Q: What does vdW-DF-C09 give for orthorhombic Tl2LiAgIBrCl2 (Pmm2) (remark: doubtful: the cell and its end members may not have kept one structure)?
A: The mixing energy relative to Tl2LiAgBr2Cl2 and Tl2LiAgI2Cl2 in the Pmm2 structure is -4.866 meV/atom.